amorphous In-Ga oxide (In:Ga = 2:1), In atom (bonded to 5 O; 3.82 Å from the defect) at an O vacancy holding one H (charge -1; as H on metal; the missing O was bonded to 2 In and 1 Ga; nearest metals In at 1.9 Å, In at 2.0 Å, Ga at 2.8 Å, In at 3.4 Å and In at 3.4 Å) by r²SCAN (remark: not checked against measurements; a learned potential made the glass; it may ionize in a larger cell; metals trap two of the electrons, and in HSE06 such forms are almost never as stable as charge +1; includes a lasting rearrangement of the glass; without the cell's charged background, about 0.2 eV higher per unit of positive charge; with the core hole its sign may differ) => initial-state ΔBE(In 1s) vs. the In mean in the defect-free film -0.40 eV, initial-state In 1s core-level shift (CLS) from the same atom's binding energy in the pristine structure -0.48 eV
sapphire (aluminum oxide), As_{Al} defect, M_tot = 1 μ_B at q = -3, M_tot = 0 μ_B at q = -4, metastable state at q = -4 by DD-r²SCAN (remark: one charge is never the lowest (negative U); an unsure charge correction; such values missed their lab check) => vertical optical transition energy for electron ionization at q = -4 3.52 eV, vertical PL energy, valence band hole captured by the defect at q = -4 6.63 eV
reactant-side complex (gas-phase ligand exchange, NbHCl₄ + BH₃ → NbH₂Cl₃ + BH₂Cl), S = 0 by ωB97X-D3(BJ) => S_rel (298 K, 1 bar, separated reactants as zero) -171.0 J/(mol K), length of the extra niobium-boron bond connecting the two reaction partners 2.22 Å, Nb-B MBO (additional reactant–reactant bond) 0.69, length of the extra niobium-hydrogen bond connecting the two reaction partners 2.01 Å, Nb-H MBO (additional reactant–reactant bond) 0.29, length of the extra hydrogen-boron bond connecting the two reaction partners 1.26 Å
adsorbate-free Ge(001)-(2×1) strained biaxially by −3.0% in the surface plane, neutral In atom on Ge's site, 1.20 nm² surface cell by HSE06-D3(BJ)//r²SCAN+rVV10 (remark: r2SCAN+rVV10 missed its lab check; includes a rearrangement of the surface) => energy change on moving the atom from the ninth to the third layer, beneath a dimer row -0.35 eV
m-hafnia, nearest-neighbor Sn_{Hf}–Zr_{Hf} pair, charge -1, spin 1/2, about C1 symmetry, nucleus: O with 2 Hf at 2.01 to 2.10 Å and 1 Sn at 2.07 Å, 2.07 Å from the atom with the most spin by HSE (remark: this charge is never the stable one) => principal component of A(¹⁷O) with the smallest absolute value -54.4 MHz, principal component of A(¹⁷O) with the second-largest magnitude -54.5 MHz, oxygen-17 hyperfine interaction tensor eigenvalue farthest from zero -83.0 MHz, core-polarization contribution to the ¹⁷O isotropic hyperfine coupling constant 6.92 MHz
the reaction MoCl5* → MoCl4* + Cl* on Mo(321) precovered with 7.2 CO per nm², 1.11 nm² cell by harmonic transition-state theory on rev-vdW-DF2 (remark: this method missed its lab check on clean surfaces' barriers; the layer rearranges into a higher form than its reference, and a lower one may exist; it may split as it lands; may be too fast, as any rise to the separated fragments isn't counted) => log10(k_1/s⁻¹), forward step, T = 200 °C 10.9, log10(k_1/s⁻¹), forward step, T = 300 °C 11.2, log10(k_1/s⁻¹), forward step, T = 400 °C 11.5
α-cristobalite SiO2(101) with 4.9 single silanols per nm², band of the antisymmetric C-H stretch of CH2 bonded to two C (2 modes per cell) at the reacting site after the step O-H* + SiMe3(NC4H8) → O-SiMe2(NC4H8)* + CH4, 1.6 nm² cell by GGA-PBEsol (remark: not checked against measurements; the product may have lower forms) => out-of-plane IR intensity per cell 12 km/mol
initially bare TiN(100), after adding 8.4 Cl per nm², one impact of a neutral 50 eV Ar atom, incident along the normal, aimed at a point 0.1 Å from the highest atom, which is Cl, on a line that passes 0.10 Å from Cl 2.2 Å above the top and 0.10 Å from Ti at the top, slab at 0 K by r²SCAN molecular dynamics (remark: an atom too slow to escape was removed all the same; one trajectory, not a mean) => end-of-run kinetic energy of the non-escaping atoms at t = 593 fs 8.53 eV, potential energy change at the end of the simulation (593 fs) 12.44 eV, dissipated energy E_diss from damping that mimics the surrounding solid (end of run, 593 fs) 27.32 eV
otherwise clean Si(001)-(2×1) with a Ge top layer, reaction GeCl3* → GeCl2* + Cl* (decomposition of an adsorbed fragment; the group's Cl moves to a surface Ge atom that is two bonds from its site, and its Ge atom bonds to a surface Ge atom that is two bonds from its site) at the two atoms of one dimer (Ge-GeCl3 and Ge-Cl), 2.36 nm² surface cell by rev-vdW-DF2//r²SCAN+rVV10 (remark: not checked against measurements; a state with two lone dangling bonds may have a lower, spin-polarized form) => reaction energy 0.06 eV
scandium trialuminide (Pm3̄m), vacancy-mediated migration of yttrium, starting from an Y_Al–V_Al pair, whose minimum-energy arrangement puts Y on the Sc sublattice by RPBE on r²SCAN geometries (remark: the same calculation in r2SCAN missed its lab check) => activation energy of diffusion at a fixed vacancy concentration 0.85 eV
bare Rh(111) surface, band of the antisymmetric C-H stretch of CH2 bonded to C and Rh (one mode per cell) at the reacting site after the step ZnEt2 → ZnEt* + Et*, cell area 1.0 nm² by rev-vdW-DF2 (remark: not checked against measurements; the product may have lower forms) => out-of-plane IR intensity per cell 0.0 km/mol
hafnium mononitride (Fm3̄m), vacancy-mediated migration of rhodium, Hf-site substitutional–vacancy pair, vacancy also on the Hf site by RPBE on r²SCAN geometries (remark: not checked against measurements; activation energies built on it missed their lab check) => 3D migration barrier 2.55 eV, energy of the highest solute–vacancy exchange transition state above the lowest-energy solute–vacancy pair 0.79 eV
gallium antimonide (F4̄3m), under uniaxial tension along [111], all other stress components relaxed by r²SCAN => strain energy at 1% tensile strain 0.9 meV per atom, strain energy at 2.5% tensile strain 5.6 meV per atom, strain energy at 5% tensile strain 21.6 meV per atom, strain energy at 7.5% tensile strain 47.0 meV per atom, strain energy at 10% tensile strain 79.9 meV per atom, strain energy at 12.5% tensile strain 118.5 meV per atom
pristine Cu(111), O atom (bonded to C and Ge, and to Cu of the surface; O-C 1.43 Å, O-Ge 1.87 Å, O-surface Cu 2.04 Å) of intact adsorbed Ge(OMe)4, adsorbed at an areal density of 1.14/nm² by r²SCAN ΔSCF on r²SCAN+rVV10 geometries (remark: its lab check passed, but had no case like this; at best metastable, as a reacted form is lower) => O 1s binding energy (referenced to the Fermi level, calibrated to one measured line) 531.11 eV
amorphous InGaZnO_x (In/Ga/Zn molar ratio 3/2/1), O atom (bonded to 3 In and 1 Zn; 3.93 Å from the defect) at an O vacancy with one H 2.0 Å away (charge -1; as H on metal; the missing O was bonded to 3 In and 1 Ga; the metals nearest to the vacant site are Ga at 1.8 Å, In at 1.8 Å, In at 2.2 Å, In at 2.4 Å and Ga at 3.8 Å) by r²SCAN (remark: not checked against measurements; a learned potential made the glass; it may ionize in a larger cell; metals trap two of the electrons, and in HSE06 such forms are almost never as stable as charge +1; without the cell's charged background, about 0.2 eV higher per unit of positive charge; with the core hole its sign may differ) => initial-state ΔBE(O 1s) vs. the O mean in the defect-free film 0.08 eV, initial-state O 1s core-level shift (CLS) from the same atom's binding energy in the pristine structure 0.06 eV
dissociation of adsorbed Ir(CH₂CHCH₂)(CO)₃ into adsorbed Ir(CH₂CCH₂)(CO)₃ and H on O-precovered Ir(111) (7.4 O atoms per nm²), surface cell area 1.61 nm² by optB88-vdW//rev-vdW-DF2 (remark: the same calculation in rev-vdW-DF2 missed its lab check on clean surfaces' barriers; a ligand is bound by another atom than usual; an adsorbed state may be short-lived; the barrier may be far too high, as the path may not begin at the reactant's lowest pose) => forward barrier E_a,fwd, referenced to the adsorbed reactant 0.92 eV
pentatitanium trisilicide (P6₃/mcm), argon hopping between interstitial positions, in a 1 bar argon atmosphere, along [001] where transport is fastest, solute assumed to remain dilute and form no compounds by RPBE + harmonic transition-state theory on rescaled r²SCAN geometries and vibrations (remark: not checked against measurements; one saddle of the network is mostly a move of host atoms, with an assumed prefactor) => log10 permeability in atoms/(m·s) at 100 °C -84.0, log10 permeability in atoms/(m·s) at 400 °C -40.1, log10 permeability in atoms/(m·s) at 800 °C -19.7
HfZrO4 (Pc), La on Hf's site next to interstitial H, polar orthorhombic phase, Hf and Zr in alternate (001) planes, charge +1, spin 1/2, about C1 symmetry, nucleus: Zr with 7 O at 2.01 to 2.35 Å, 2.11 Å from the atom with the most spin by HSE (remark: a lower, rearranged state exists; the isotropic part is numerically unsure by about 3 MHz; the isotropic part lacks core polarization) => a_iso(⁹¹Zr) 14.7 MHz
isolated C atom on suspended monolayer h-BN with one N monovacancy, relaxed defect asymmetric between its two sides, one designated the upper by RPBE-D3(0) on r²SCAN+rVV10 geometries (remark: barely checked against measurements) => change in adsorption energy from the pristine sheet to the deepest site, negative if more strongly bound -9.38 eV
cobalt (Fm3̄m), free-standing (111) nanofilm (thickness 4 nm), 20-layer slab by RPBE on rescaled PBEsol geometries (remark: a lower magnetic state may have been missed) => electronic density of states at the Fermi energy, N(E_F) 1.19 states/(eV atom)
gas-phase reaction Al(CH₃CH(CH₃)O)(CH₃)₂ + F → Al(CH₃CH(CH₂)O)(CH₃)₂ + HF, an abstraction by r²SCAN-D4//ωB97X-D3(BJ) => enthalpy change of the reaction at 298 K -146.8 kJ mol⁻¹
the aqueous oxidation of the Ge-Si bond of Ge(OH)3-SiH3 (a cluster model of SiGe) by peracetic acid with HF, 3 further explicit waters, etchant at 1 mol/L, its parts already together, multistep oxidation by ωB97M-V/SMD//B3LYP-D4 (remark: this method missed its lab check; ωB97M-V's barriers for Ge and SiGe are far above those from measured etch rates) => ΔG‡ at 25 °C (maximum rise in G from the reactants or any prior on- or off-path minimum) 75.4 kJ mol⁻¹, log₁₀(k_TST/s⁻¹) per bond (25 °C, [preassociated etchant] = 1 M) -0.4
gaseous SnCl2(OtBu), name: (tert-butoxo)dichlorotin by binary-encounter-Bethe (BEB) theory on G0W0 levels//ωB97X-D3(BJ) (remark: not checked against measurements) => energy of the electron-impact ionisation cross-section maximum 71 eV
atomic Br (one atom) on free-standing graphene with a single-ring hexavacancy lined by 6 O atoms in place of its rim carbons by rev-vdW-DF2 on r²SCAN+rVV10 geometries (remark: barely checked against measurements) => change in adsorption energy from the pristine sheet to the deepest site, negative if more strongly bound -0.14 eV